When the (010) Ag3O4 surface in P21/c (13.9 Å film) is calculated with MACE-MPA-0 (machine-learned potential), the surface energy per unit area is 0.74 J/m2.